DFT results

[LDA] Ti3Ru2Ir (P4/mmm): density of states within about 0.4 eV of the Fermi level = 0.807 states/eV per atom
[AM05] CoAuAgIn (I-4m2), at 6 GPa: density of states within about 0.4 eV of the Fermi level = 0.786 states/eV per atom, largest spin moment on one atom = 1.060 μB
[MGGAC] BaLa2Hg4 (Immm), on the lattice of BaSr2Hg4: density of states within about 0.2 eV of the Fermi level = 1.192 states/eV per atom
[GGA-PBEsol] CoRuNi2 (Pm) (remark: doubtful): net moment = 0.5 μB per atom
[r²SCAN50] Rb4AuH3 (Fmmm) (remark: doubtful: the cells may differ in a second way, such as a distortion that only some of them made, so their differences needn't come from the stated change): calculated band gap = 4.4 eV
[Stillinger-Weber (force field)] Cd4HgZnS6 (P3m1), on the lattice of Cd4HgZnSe6: bulk modulus = 47 GPa
[GGA-PBEsol] ZrNiGa (P63/mmc): energy of formation = -0.6 eV per atom
[r²SCAN+rVV10] CS2 (Cmce), at 0.5 GPa: volume = 24 Å³ per atom
[RS-DDH] Mg2Al2O5 (P63/mmc): calculated smallest direct gap = 6.749 eV, median energy of the optical transitions = 14.93 eV
[PBEsol+D3(BJ)] CuTlTe2 (P-4m2) (remark: without LO-TO splitting): top optical phonon = 192 cm⁻¹
[r²SCAN+SOC] YTiGe (P4/nmm): calculated band gap = 0.0 eV
[PBEsol0] TiSn2S3Se3 (R3), +2% uniaxial strain along [11-20]: calculated smallest direct gap = 1.893 eV
[TPSS] CoPt4Ni3 (I4/mmm), at 1.5 GPa: calculated band gap = 0.0 eV
[GGA-PBEsol] CuTa2O6 (copper(II) tantalate) (P42/mnm), -3% uniaxial strain along [110]: net moment = 0.1 μB per atom
[r²SCAN] La3NbO7 (Cmcm): energy of formation = -3.6 eV per atom
[HSEsol] Ta4Co7Ag (R-3m), -3% uniaxial strain along [1-100]: calculated band gap = 0.0 eV